According to a mean-field microkinetic model on r2SCAN+rVV10//rev-vdW-DF2 (worse than guessing on published processes), thermal ALD of Ir on Ir(111) from Ir(MeCp)(cod), then N2H4 (doses: 10 Pa for 2 s then 100 Pa for 10 s, with 5 s purges, cod: 1,5-cyclooctadiene) (remark: this model missed its lab check; the model has no sink for the precursor's carbon, so any that stays limits growth; no growth of Ir; that may be false, as this functional puts deposition too far uphill) has a net Ir growth per cycle (100 °C) of 0.00 atoms/nm² and a net Ir growth per cycle (200 °C) of 0.00 atoms/nm².